Simulation summary

## amorphous indium gallium zinc oxide with an atomic ratio of In:Ga:Zn = 1:3:2, Zn atom (with a share of the trapped electrons; neighbours O at 1.99, 2.03 and 2.18 Å; nearest metal In at 2.72 Å; 1.41 Å from the defect) at an O vacancy (charge 0; the missing O was bonded to 2 In and 2 Zn; nearest metals Zn at 1.4 Å, In at 1.8 Å, Zn at 2.3 Å, In at 3.1 Å and Zn at 3.2 Å)
LAK ΔSCF on r²SCAN geometries results
remark: not checked against measurements; a learned potential made the glass
zinc 2p core-level binding energy minus its mean value in the film without defects: 0.22 eV

## amorphous indium gallium zinc oxide with an atomic ratio of In:Ga:Zn = 1:1:4, Zn atom (neighbours O at 1.96, 2.04, 2.04 and 2.50 Å; H at 1.68 Å; nearest metal Zn at 2.94 Å; 1.68 Å from the defect) at an O vacancy holding two H (charge 0; as two H on metals; the missing O was bonded to 2 In and 2 Zn; nearest metals In at 2.0 Å, Zn at 2.1 Å, Zn at 2.2 Å, In at 2.9 Å and Ga at 3.1 Å)
HSE06 ΔSCF on r²SCAN geometries results
remark: not checked against measurements; a learned potential made the glass
zinc 2p core-level binding energy minus its mean value in the film without defects: 0.34 eV